First-principles data

rVV10 gives tetragonal TaNTe (P4/nmm, tetragonal) a D(E) averaged from about 0.2 eV below to about 0.2 eV above EF of 0.562 states/eV per atom.
r²SCAN gives cubic CoTa7 (Pm-3, cubic) (+1.5% biaxial strain in the (001) plane, other dimensions held) a D(E) averaged from about 0.2 eV below to about 0.2 eV above EF of 0.933 states/eV per atom, an elastic strain energy of 11.13 meV per atom and a direction-averaged in-plane stress σip (positive for tension) of 6.747 GPa.
r2SCAN+SOC predicts that rhombohedral Y5N (R-3m, rhombohedral) has a D(E) averaged from about 0.2 eV below to about 0.2 eV above EF of 1.004 states/eV per atom.
PBEsol+SOC gives cubic PbCuMn2 (F-43m, cubic) a D(E) averaged from about 0.2 eV below to about 0.2 eV above EF of 0.533 states/eV per atom, a maximum atom-resolved spin moment of 3.424 Bohr magnetons and a highest atom-resolved orbital moment mL in absolute value of 0.051 Bohr magnetons.
WC gives rhombohedral CdFe6Si (R-3m, rhombohedral) (spins ferromagnetic) a D(E) averaged from about 0.2 eV below to about 0.2 eV above EF of 0.895 states/eV per atom, a spin polarisation near the Fermi level of -40.54 % and a maximum atom-resolved spin moment of 2.374 Bohr magnetons.
LDA gives orthorhombic Ru3WZr2Si3 (Amm2, orthorhombic) a D(E) averaged from about 0.2 eV below to about 0.2 eV above EF of 0.573 states/eV per atom.
r²SCAN gives orthorhombic Ta4Hf (Fmmm, orthorhombic) a D(E) averaged from about 0.2 eV below to about 0.2 eV above EF of 1.394 states/eV per atom.
HSE06 predicts that TiPt2Al (Fm-3m) has a D(E) averaged from about 0.2 eV below to about 0.2 eV above EF of 0.596 states/eV per atom and a ⟨vF⟩ of 5.267 10⁵ m/s.